DFT results

When CHC adsorbed on Ru(0001) precovered with 3.9 CN per nm² (1.02 nm² cell) is calculated with optB88-vdW//rev-vdW-DF2 (remark: the same calculation in rev-vdW-DF2 missed its lab check on clean surfaces), the formation energy with CH4(g) and H2(g) as reference states is 2.49 eV and the adsorption energy penalty vs. the clean surface (positive = weaker binding) is 0.52 eV.
We ran r2SCAN on divanadium phosphide (Pnma) (short axis b, intermediate axis a, long axis c) and found that its cell parameter a is 6.133 Å, its unit-cell edge length b is 3.262 Å and its lattice parameter c is 7.523 Å.
We ran r²SCAN with half a core hole on a random O atom in melt-quenched amorphous InGaZnO4 (quench rate 3 K/ps) (undefected) (remark: such values missed their lab check; a learned potential made the glass) and found that its O K-edge onset for O bonded to 2 In + 1 Ga + 1 Zn (σ = 0.25 Mb, 1 eV broadening, calibrated to expt. ZnO peak, avg. of 3 sites) is 531.91 eV, its photon energy at which the O K-edge cross-section first reaches 0.25 Mb, averaged over the 3 sites bonded to 3 In and 1 Ga (1 eV broadening, calibrated to the measured ZnO peak) is 531.95 eV, its O K-edge onset for O bonded to 1 In + 1 Ga + 1 Zn (σ = 0.25 Mb, 1 eV broadening, calibrated to expt. ZnO peak, avg. of 3 sites) is 531.85 eV, its site-averaged O K-edge XANES centroid (32 sites, range 528–548 eV, broadening 1 eV, aligned to the experimental ZnO peak) is 538.83 eV, its centre of gravity of the oxygen K-edge X-ray absorption from 528 to 548 eV, with 1 eV broadening and the energy scale set by the measured ZnO peak, smallest of 32 site values is 537.80 eV and its centre of gravity of the oxygen K-edge X-ray absorption from 528 to 548 eV, with 1 eV broadening and the energy scale set by the measured ZnO peak, largest of 32 site values is 539.46 eV.
When Sn diffusion by exchange with a vacancy in zirconium(III) nitride (Fm-3m) (occupying the N lattice site, associated with a missing N atom) is calculated with optB86b-vdW on r²SCAN geometries (remark: not checked against measurements; activation energies built on it missed their lab check), the activation energy for migration in three dimensions is 3.17 eV and the peak energy of the highest impurity–vacancy exchange step, measured from the most strongly bound impurity–vacancy pair is 2.43 eV.
When gaseous MoOF4 (10 Pa in N2 diluent (100 Pa)) is calculated with CCSD(T)//PBE0-D3(BJ) (remark: not checked against measurements), the log10 of the equilibrium share of formula units existing as monomer at 100 °C is 0.0, the log10 of the equilibrium share of formula units existing as monomer at 200 °C is 0.0, the log10 of the equilibrium share of formula units existing as monomer at 300 °C is 0.0 and the log10 of the equilibrium share of formula units existing as monomer at 400 °C is 0.0.
When an In atom (bonded to 5 O at 2.12 to 2.26 Å) in a-In–Ga–Zn–O with cation ratio In:Ga:Zn = 3:1:1 (quenched sample no. 3, free of defects) is calculated with LAK on r²SCAN geometries (remark: such values missed their lab check, which had only other elements; a learned potential made the glass), the C_Q(¹¹⁵In) is 161 MHz.
We ran LDA on a perovskite SrHfO3 supercell of 8 formula units with 1 Hf replaced by Mg and 1 O removed (lowest-energy configuration found, zero stress, space group P1, pseudocubic axes with a ≤ b ≤ c) (remark: the same calculation in PBEsol on the r2SCAN+rVV10 structure missed its lab check) and found that its aa component of the electronic dielectric tensor is 4.34, its high-frequency dielectric constant along b is 4.31 and its high-frequency dielectric constant along c is 4.32.
When the reaction O-[C3H9Si]* + Hf(NEtMe)4 → O-Hf(NEtMe)3* + [C3H9Si]NEtMe (Hf(NEtMe)4 = tetrakis(ethylmethylamido)hafnium) at a full inhibitor layer of (dimethylamino)trimethylsilane (bound by SiMe3(NMe2) + H* → SiC3H9* + C2H7N; 2.8 per nm²) on amorphous SiO2 surface with an OH density of 4.1 nm⁻² (in-plane cell area 1.45 nm²) is calculated with optB88-vdW//r²SCAN+rVV10 (remark: not checked against measurements; one patch of a glass that a learned potential made; the slab has a lower form), the ΔE_rxn (separated reactants → adsorbed products) is -0.55 eV and the energy of the separated products relative to the separated reactants is -0.39 eV.
When Ru self-diffusion along the coincidence interface of Ru(0001) with TiN(001) (near-coincidence 16:11 cell, rotated through 4.3°, TiN layer under 3.1% and -0.2% in-plane strain) is calculated with RPBE (remark: the same calculation in r2SCAN missed its lab check; an idealized interface), the activation energy for diffusion along [2-1-10] (including any defect formation energy) is 2.34 eV, the activation energy for diffusion along [01-10] (including any defect formation energy) is 2.34 eV and the activation energy in the easiest direction minus the bulk value is -2.57 eV.
When an M-phase (P21/c) Hf0.5Zr0.5O2 (-111) film with 5 layers of metal ions and vacuum on both sides (layer-by-layer Hf/Zr alternation, 4 O-to-NH substitution(s) per surface in a 44 Å² cell) is calculated with r²SCAN+rVV10 (remark: not checked against measurements; sensitive to the arrangement of H), the ECoN in cation layer 1 (numbered from the side with the higher vacuum level) is 6.0, the ECoN in cation layer 2 (numbered from the side with the higher vacuum level) is 6.8, the ECoN in cation layer 3 (numbered from the side with the higher vacuum level) is 6.7, the ECoN in cation layer 4 (numbered from the side with the higher vacuum level) is 6.8 and the ECoN in cation layer 5 (numbered from the side with the higher vacuum level) is 5.9.
We ran HSE06+D3(BJ)//r²SCAN+rVV10 on a 2-atom In cluster adsorbed on H-passivated Si(100)-2×1, one H bonded to every dimer atom (lowest-energy geometry found, no chemical reaction with the support) (remark: the same calculation in r2SCAN+rVV10 missed its lab check; rests on an intact structure that is metastable against reacting with the surface; the program warned about an electronic state; the flat form isn't level) and found that its average adatom–adatom binding energy per atom of the cluster, isolated-adatom reference (positive = attractive) is 0.13 eV, its adatom detachment energy (one atom, final state an isolated adatom) is 0.26 eV and its binding energy per atom relative to free atoms (positive = bound) is 1.46 eV.
When the elementary step CH2N* → HCN* + H* on the Si-terminated (210) surface of TiSi (cell with b < c < a) is calculated with optB88-vdW//rev-vdW-DF2 (remark: the same calculation in rev-vdW-DF2 missed its lab check), the activation energy from the adsorbed reactant is 1.40 eV.
We ran HSE06 on r²SCAN+rVV10 geometries on polar orthorhombic (Pca21) Hf0.5Zr0.5O2 with La on 6.25% of the cation sites and compensating vacancies on 1.56% of the O sites ((111) film at +2% biaxial strain, one quasi-random Hf15Zr15La2O63 cell, uniform polarization reversal with the polar and spacer layers swapping roles) and found that its theoretical band-gap energy (at the transition state) is 5.00 eV.
We ran a collision-limit estimate on PBE0-D3(BJ) with Lindemann falloff on the gas-phase reaction IrH(CO)4 → Ir(CO)4 + H (remark: not checked against measurements) and found that its decadic logarithm of the maximum rate coefficient in s⁻¹ at 300 °C in 100 Pa of N2 is -10.2.
When the breakup of the free negative ion P(SH)⁻ into separated P and SH⁻ fragments is calculated with ωB97M-V//ωB97X-D3(BJ) (remark: not checked against measurements), the dissociation energy D_0 is 1.87 eV.
We ran scalar-relativistic PBE0 on the aluminum–copper neutral-atom pair in isolation (head-on approach along the lowest potential curve found, at the stated c.m. energy) (remark: not checked against measurements) and found that its turning-point distance for a collision energy of 1 eV is 1.693 Å, its turning-point distance for a collision energy of 3 eV is 1.582 Å, its turning-point distance for a collision energy of 10 eV is 1.369 Å, its turning-point distance for a collision energy of 30 eV is 1.126 Å, its turning-point distance for a collision energy of 100 eV is 0.878 Å and its turning-point distance for a collision energy of 300 eV is 0.670 Å.